Simulation summary

compound; symmetry; case; measured; method; remark; result
Au2AlGaSSe3; P1, triclinic; -; -; PET-MAD-S 1.6 (machine-learned potential); -; lowest zone-centre optic mode frequency (negative when imaginary) 44.73 cm^-1
Na2Li2RhO4; C2/m; -; -; PET-OMat-S (machine-learned potential); -; volume per atom 11 Å³ per atom
Hf5Mn4Co; P4/mmm, tetragonal; -; -; MACE-MPA-0 (machine-learned potential); -; formation energy from the elements -0.2 eV atom⁻¹
Sr2Rh3Pt; R-3m, rhombohedral; at 2.5 GPa; -; PBEsol; -; density of states within about 0.2 eV of the Fermi energy 0.894 states/eV per atom
Pb4SnSe5; R-3m, rhombohedral; -; -; SG4; -; volume per atom 28 Å³ per atom
Li2Au2SeS; C2/m, monoclinic; -; -; HSE06; -; volume per atom 24 Å³ per atom
Sr2Mo2CP2; C2/m, monoclinic; (100) biaxial strain, ε = +2%; -; r²SCAN; -; "lattice parameter along the a axis 11.54 Å; lattice constant b 3.988 Å; unit cell dimension c 7.458 Å; mass density 5.074 g cm⁻³; mean distance to the closest neighbouring atom 2.355 Å; shortest center-to-vertex distance in the Sr coordination polyhedron 2.871 Å"
Mn2S3; R-3c; at 3 GPa; -; MACE-MPA-0 (machine-learned potential); -; volume per atom 15 Å³ per atom
Ag3Ga; Pm-3m, cubic; -; -; optPBE-vdW; -; "elastic stiffness coefficient c44 30.19 GPa; ν_VRH 0.394; longitudinal acoustic velocity (polycrystalline average) 3.326 km/s; polycrystalline transverse sound velocity 1.392 km/s; Debye temperature (elastic) 179.4 K"
TiCo6Si5; Cmmm, orthorhombic; at 1.5 GPa; -; HSE06; -; "density of states within about 0.4 eV of the Fermi energy 0.166 states/eV per atom; spin polarization ratio near the Fermi energy 97.97 %; maximum local spin moment 1.226 μ_B"
Na2N2F; C2/m, monoclinic; -; -; LDA; -; density of states within about 0.2 eV of the Fermi energy 0.351 states/eV per atom
lanthanum fluoride; P63/mmc, hexagonal; +2% axial strain along [0001] at fixed cross-section; unstrained LaF3 (P-3c1): refractive index 1.602 (at 546 nm); QSGW; -; "strong-absorption onset (α = 10 μm⁻¹) 12.98 eV; reflectance at 589 nm 4.310 %; real refractive index (589 nm) 1.524; imaginary part of the refractive index at 589 nm 0.000; real refractive index (193 nm) 1.574; imaginary part of the refractive index at 193 nm 0.000"
PdAl3Bi3; I4mm, tetragonal; keeping the PdIn3Bi3 lattice; -; r²SCAN; doubtful: a control may not isolate what it is meant to, or may not be quite as described; density of states within about 0.2 eV of the Fermi energy 0.530 states/eV per atom
In2SnSTe2; P3m1; -; -; PBEsol; -; "lattice parameter along the a axis 4.322 Å; unit cell dimension c 10.13 Å; mass density 6.441 g cm⁻³; mean distance to the closest neighbouring atom 2.944 Å"
In2GeS; Pmn21, orthorhombic; at 6 GPa; -; HSE06; -; theoretical band gap 0.0 eV
zircon gadolinium vanadate; -; (100) biaxial strain, ε = +1.5%; -; HSE06+BSE; doubtful; "E_b^exc of the direct-exciton ground state 1.397 eV; excitation energy of the lowest-lying bright excitonic state 3.804 eV; n at 589 nm including e–h interaction 2.147"
lanthanum arsenate; I41/amd, tetragonal; (001) biaxial strain, ε = -1%; -; HSE06+BSE; doubtful; "E_b^exc of the direct-exciton ground state 0.869 eV; n at 589 nm including e–h interaction 1.903"
Mo4Pt5Pd; P4/mmm, tetragonal; -; -; PBEsol; -; "density of states within about 0.2 eV of the Fermi energy 0.866 states/eV per atom; modulus of rigidity (Hill average) 140.8 GPa; modulus of elasticity (Hill average) 362.8 GPa; elastic stiffness coefficient c11 544.5 GPa; elastic stiffness coefficient c12 100.6 GPa; elastic stiffness coefficient c13 209.0 GPa"
Cs4CdSc2Cl12; R-3m, rhombohedral; -; -; PET-OMAD-S (machine-learned potential); -; volume per atom 29 Å³ per atom
C4H5NO4S; P-1, triclinic; (001) biaxial strain, ε = +1.5%; -; r2SCAN+rVV10; -; "strain energy E_s 0.314 meV per atom; average in-plane stress (σ_xx + σ_yy)/2 (tensile > 0) 0.346 GPa"
WCoNiCu; Pmmm, orthorhombic; -; -; SevenNet-0 (machine-learned potential); doubtful: it relaxed to a cell whose proportions differ from the given one's by over 8%; volume per atom 12 Å³ per atom
Hf3NbO8; P-4m2, tetragonal; (001) biaxial strain, ε = -2.25%; -; rev-vdW-DF2; -; "strain energy E_s 20.78 meV per atom; average in-plane stress (σ_xx + σ_yy)/2 (tensile > 0) -14.15 GPa"
YCu2Sn2; P4/nmm, tetragonal; +2% biaxial strain parallel to (001), zero out-of-plane strain; -; PBEsol; -; "strain energy E_s 9.318 meV per atom; average in-plane stress (σ_xx + σ_yy)/2 (tensile > 0) 3.551 GPa"
Zr2Ti2Au; Cmmm, orthorhombic; -; -; r2SCAN+SOC; -; density of states within about 0.2 eV of the Fermi energy 1.066 states/eV per atom